{"formula": "SiO2(101) surface (α-cristobalite) bearing 4.9 OH/nm² as single silanols", "case": "reaction O-GaMe2* + O3 → O-GaMe(CH2-OOOH)* (oxidant's insertion; following O-H* + GaMe3 → O-GaMe2* + CH4; the grafted Ga is bonded to one O and one OH of the surface), surface supercell of 1.63 nm²", "xc": "rev-vdW-DF2//r²SCAN+rVV10", "remark": "not checked against measurements", "ΔE_rxn from the separated reactants to the product [eV]": -1.97, "product energy referenced to the separated reactants, at the energetically preferred site found [eV]": -2.04}
{"formula": "reaction CN* → C* + N* on Ru/Si-terminated CsCl-type RuSi(110)", "xc": "optB88-vdW//rev-vdW-DF2", "remark": "not checked against measurements", "reaction energy E_rxn, non-interacting separate adsorbates [eV]": 0.33}
{"formula": "SiClI2* → SiI2* + Cl* on the Si/Ti-terminated C54-TiSi2(131) surface (lattice parameters a < b < c)", "xc": "RPBE//rev-vdW-DF2", "remark": "not checked against measurements", "reaction energy E_rxn, non-interacting separate adsorbates [eV]": -0.52}
{"formula": "C–H activation step C5H6(a) → C5H5(a) + H(a) on molybdenum (110)", "xc": "r²SCAN+rVV10//rev-vdW-DF2", "remark": "not checked against measurements", "reaction energy E_rxn, non-interacting separate adsorbates [eV]": -0.73}
{"formula": "bare Cu(111)", "case": "reaction Hf(NMe2)4 → C8H23HfN4* + H* (by C-H scission; Hf(NMe2)4 = tetrakis(dimethylamido)hafnium) at a full inhibitor layer of ethanol (bound by EtOH → C2H5O* + ½ H2; 4.7 per nm²), less one molecule per cell,, 1.48 nm² cell", "xc": "rev-vdW-DF2//r²SCAN+rVV10", "remark": "not checked against measurements; the inhibitors move aside, over an unknown barrier", "ΔE_r for forming the adsorbed products from the non-interacting reactants [eV]": 0.42}
{"formula": "decomposition of adsorbed HCN to adsorbed CN and adsorbed H on the nitrogen-terminated (10-11) face of ε-TaN", "xc": "optB88-vdW//rev-vdW-DF2", "remark": "not checked against measurements", "reaction energy E_rxn, non-interacting separate adsorbates [eV]": -0.06}
{"formula": "amorphous HfO2 with 6.7 OH/nm²", "case": "reaction O-H* + Ru(tmm)(CO)3 → O-Ru(CO)3(tmm·H)* (Ru(tmm)(CO)3 = tricarbonyl(trimethylenemethane)ruthenium) at a full inhibitor layer of 3-hexyne (bound by hexyne + H* → C6H11*; 2.5 per nm²), less one molecule per cell,, supercell area of 1.19 nm²", "xc": "r²SCAN+rVV10", "remark": "not checked against measurements; one patch of a glass that a learned potential made", "ΔE_r for forming the adsorbed products from the non-interacting reactants [eV]": -0.23}
{"formula": "Al2O3 in the amorphous state", "case": "reaction Al-O + HBr → Al-Br + H-O of one molecule with one Al-O bond, minimum from a search over such bonds", "xc": "rev-vdW-DF2 on r²SCAN+rVV10 geometries", "remark": "the same calculation in r2SCAN+rVV10 missed its lab check on reaction energies; a learned potential made the glass; the search is unsure in glasses with a metal; the attacked bond doesn't fully break", "ΔE_rxn (vs. free molecule + empty glass, negative = favourable) [eV]": 0.08}